Computed values

With PBEsol, we obtain for substitutional aluminum on the zinc site (site 2 of 2) in HgCdZn2S4 [P3m1] (substitution level 1/8) a calculated largest energy gap near the Fermi level of 0.486 eV and a calculated highest occupied to lowest unoccupied eigenvalue gap of 0.000 eV.
With PBE, we obtain for neutral antisite yttrium on the gallium sublattice in YScGaN3 [P3m1] (periodic cell with 24 atoms) a calculated largest energy gap near the Fermi level of 0.505 eV and a calculated highest occupied to lowest unoccupied eigenvalue gap of 0.505 eV.
Calculations on substitutional lead on the aluminum site (site 3 of 5) in GaAl5P3As3 [P3m1] (substitution level 1/20) with PBEsol yield a calculated largest energy gap near the Fermi level of 0.443 eV and a calculated highest occupied to lowest unoccupied eigenvalue gap of 0.000 eV.
Calculations on neutral antisite molybdenum on the tungsten sublattice in ordered W0.5Mo0.5Te2 [P-6m2] (periodic cell with 24 atoms) with r2SCAN yield a calculated largest energy gap near the Fermi level of 0.856 eV and a calculated highest occupied to lowest unoccupied eigenvalue gap of 0.856 eV.
With PBE, we obtain for C substituting for N (site 8 of 8) in SnGeSiN4 [Pm] (6.25% C) a calculated largest energy gap near the Fermi level of 0.847 eV and a calculated highest occupied to lowest unoccupied eigenvalue gap of 0.847 eV.
With PBE, we obtain for Li2CdZnP2 [R3m] a calculated largest energy gap near the Fermi level of 0.874 eV and a calculated highest occupied to lowest unoccupied eigenvalue gap of 0.874 eV.
Calculations on Ge substituting for Sn in Cu2FeSnS4 [Fmm2] (1 in 4) with r2SCAN yield a calculated largest energy gap near the Fermi level of 0.313 eV and a calculated highest occupied to lowest unoccupied eigenvalue gap of 0.313 eV. Measurements on undoped Cu2FeSnS4 (I-42m) find a band gap of 1.5 eV.
With HSE06, we obtain for B1 lead telluride a calculated largest energy gap near the Fermi level of 1.099 eV and a calculated highest occupied to lowest unoccupied eigenvalue gap of 1.099 eV. In the lab, PbTe (Fm-3m) shows a band gap of 0.32 eV (direct).
With r2SCAN+D3(BJ), we obtain for neutral antisite sulfur on the selenium sublattice (site 2 of 7) in ordered SnS0.25Se1.75 [Pm] (periodic cell with 24 atoms) a calculated largest energy gap near the Fermi level of 0.999 eV and a calculated highest occupied to lowest unoccupied eigenvalue gap of 0.999 eV.
Calculations on a neutral missing oxygen atom in silica [I41/amd] (periodic cell with 30 atoms) with HSE06@PBE yield a calculated largest energy gap near the Fermi level of 4.663 eV and a calculated highest occupied to lowest unoccupied eigenvalue gap of 4.663 eV. Experimentally, undoped SiO2 (phase not stated) has a band gap of 9.0 eV (300 K).
Calculations on ordered Si0.5Ge0.5 [R3m] with GFN1-xTB (tight binding) yield a calculated largest energy gap near the Fermi level of 0.251 eV and a calculated highest occupied to lowest unoccupied eigenvalue gap of 0.251 eV. In the lab, Si0.5Ge0.5 (alloy, amorphous) shows an optical gap of 1.45 eV (film, hydrogenated a-Si,Ge:H, about 50 at.% Ge, glow discharge, Tauc plot).
Calculations on ScCdInO4 [R3m] with LDA yield a calculated largest energy gap near the Fermi level of 1.310 eV and a calculated highest occupied to lowest unoccupied eigenvalue gap of 1.310 eV.